Simulation summary

According to r2SCAN+rVV10, a surface Ti atom (bonded to H and 8 Si, and to Si of the adsorbate; 0.1 Å above the adsorbate-free surface's top heavy atom; one of 3 alike) beside intact adsorbed Si2H6 on bare C54-TiSi2(001) (coverage 0.64 per nm²) (remark: the thin slab distorts; the surface is metastable, as it has a lower form; partly dissociated, with a bond stretched by over 18%; at best metastable, as a reacted form is lower) has a bonded Ti–H distance of 1.87 angstrom, a shortest Ti–Si bond length of 2.63 angstrom, a largest bonded Ti–Si distance of 2.80 angstrom and a r(Ti_surf–Si_ads) of 2.90 angstrom.